Ni3Se4V [No. 215], Mn_V defect, on 1 of 4 sublattice sites
functional: DFT (r2SCAN)
spin polarisation in the vicinity of the Fermi level: -12.59 %
net μ_spin per cell: 3.999 Bohr magnetons
maximum site-projected spin moment: 3.081 Bohr magnetons

Cu3Ni4Pd [No. 13]
functional: WC
remark: doubtful: the average over energy may be far from the value at the Fermi level itself, and can even change the other way
spin polarisation in the vicinity of the Fermi level: -42.90 %

Rh3NiGa2 [P4/mmm], (110) surface, 4.2 Å film
functional: hybrid DFT (HSE06)
spin polarisation in the vicinity of the Fermi level: -24.57 %
maximum site-projected spin moment: 1.375 Bohr magnetons

C15 LaRh2, Fe_Rh defect, on 1 of 16 sublattice sites
functional: r²SCAN+rVV10
spin polarisation in the vicinity of the Fermi level: -10.15 %
net μ_spin per cell: 3.304 Bohr magnetons
maximum site-projected spin moment: 3.124 Bohr magnetons

Ti2In5, (100) film, about 10 Å thick, with Cd for the outermost In
functional: DFT (r2SCAN)
spin polarisation in the vicinity of the Fermi level: 17.18 %
maximum site-projected spin moment: 1.255 Bohr magnetons

Ga12Gd4Pd [No. 229], Si_Ga defect (9-fold site), on 1 of 24 sublattice sites
functional: BEEF-vdW
remark: doubtful
spin polarisation in the vicinity of the Fermi level: -41.38 %
net μ_spin per cell: 55.14 Bohr magnetons

Ba3Fe2InO9 [P-3m1], neutral Fe vacancy, 30-atom cell
functional: DFT (PBEsol)
remark: doubtful
spin polarisation in the vicinity of the Fermi level: -30.73 %
net μ_spin per cell: 12.06 Bohr magnetons

Mn8Si [I4/mmm], neutral Mn vacancy (next to 11 Mn and 1 Si), 27-atom cell
functional: DFT (r2SCAN)
remark: doubtful
spin polarisation in the vicinity of the Fermi level: -0.97 %

InMnPd2 [No. 225], (1 1 0) surface, t_film = 6.7 Å
functional: AM05
remark: doubtful
spin polarisation in the vicinity of the Fermi level: -28.74 %

TbGa2 [P6/mmm], (11-20) surface, 4.2 Å film
functional: optPBE-vdW
spin polarisation in the vicinity of the Fermi level: -69.00 %
maximum site-projected spin moment: 5.649 Bohr magnetons

Ga2Hf2Ti [No. 127], Pb_Ga defect, on 1 of 12 sublattice sites
functional: DFT (r2SCAN)
spin polarisation in the vicinity of the Fermi level: -4.44 %
maximum site-projected spin moment: 1.202 Bohr magnetons

SrCuGe [P-6m2], Fe substituting for Cu, 1 in 8
functional: DFT (PBEsol)
spin polarisation in the vicinity of the Fermi level: -2.71 %
net μ_spin per cell: 2.371 Bohr magnetons
maximum site-projected spin moment: 2.225 Bohr magnetons

Au3Pt [No. 187], Co_Pt defect, on 1 of 9 sublattice sites
functional: DFT (LDA)
spin polarisation in the vicinity of the Fermi level: -14.85 %
net μ_spin per cell: 1.679 Bohr magnetons
maximum site-projected spin moment: 1.819 Bohr magnetons

2H-NbSe2, Ru_Nb defect, on 1 of 8 sublattice sites
functional: HSE06+D3(BJ)
spin polarisation in the vicinity of the Fermi level: -70.01 %
net μ_spin per cell: 4.955 Bohr magnetons
maximum site-projected spin moment: 0.725 Bohr magnetons

Al2Co3Si [No. 123], (1 1 0) surface, t_film = 3.9 Å
functional: DFT (PBEsol)
remark: doubtful
spin polarisation in the vicinity of the Fermi level: -24.50 %

NiPd3, thin (0001)-oriented layer, approx. thickness 9 Å, Pt instead of the outermost Pd
functional: DFT (PBEsol)
spin polarisation in the vicinity of the Fermi level: -57.91 %
maximum site-projected spin moment: 0.904 Bohr magnetons

CdEuSn [No. 186], (10-10) surface, t_film = 12.7 Å
functional: HISS
spin polarisation in the vicinity of the Fermi level: 25.23 %
maximum site-projected spin moment: 7.101 Bohr magnetons

Co3NiTi2 [No. 166], Ta_Ti defect, on 1 of 8 sublattice sites
functional: DFT (r2SCAN)
spin polarisation in the vicinity of the Fermi level: -24.71 %
net μ_spin per cell: 11.42 Bohr magnetons
maximum site-projected spin moment: 1.591 Bohr magnetons

N2PU2 [No. 164], (10-11) surface, t_film = 11.6 Å
functional: optPBE-vdW
spin polarisation in the vicinity of the Fermi level: 53.69 %
maximum site-projected spin moment: 1.712 Bohr magnetons

Fe4RhTi5 [No. 123], (1 1 0) surface, t_film = 8.3 Å
functional: DFT (PBEsol)
remark: doubtful
spin polarisation in the vicinity of the Fermi level: -5.40 %

1T-SiTe2, Mn_Si defect, on 1 of 9 sublattice sites
functional: rev-vdW-DF2
spin polarisation in the vicinity of the Fermi level: -4.79 %
maximum site-projected spin moment: 2.784 Bohr magnetons

Co2Ni3Pt [No. 166]
functional: hybrid DFT (HSE06)
remark: doubtful: the cells may be in different spin or electronic states, so their differences needn't come from the stated change
spin polarisation in the vicinity of the Fermi level: -50.05 %
maximum site-projected spin moment: 2.199 Bohr magnetons

Ba2Fe2OSe2F2 [I4/mmm], (100) surface, 6.2 Å film
functional: DFT (PBEsol)
remark: doubtful
spin polarisation in the vicinity of the Fermi level: -73.55 %

NiO2Rb3 [No. 136], (1 0 0) surface, t_film = 6.2 Å
functional: DFT (PBEsol)
remark: doubtful
spin polarisation in the vicinity of the Fermi level: -84.32 %